Simulation summary

Calculations on Li4Mn3O7 (space group P-1) with r2SCAN+U yield a hole mass (at 4° from [110]) of 2.4 m_e, a hole mass (at 8° from the normal to the ab plane) of 16 m_e and a hole mass (at 8° from [1−10]) of 26 m_e.